Calculations on Nb at the coincidence interface of Ru(0001) with Ti-terminated TiN(111) (one solute atom per 1.01 nm², matched at 16:13 surface cells, rotated by 13.9°, TiN strained by 0.3% and 0.3%) with r²SCAN (remark: not checked against measurements; an idealized interface, with no sites tried inside the TiN) yield an E_seg at the most favorable segregation site, relative to a substitutional site in bulk Ru (negative if bound) of -0.19 eV.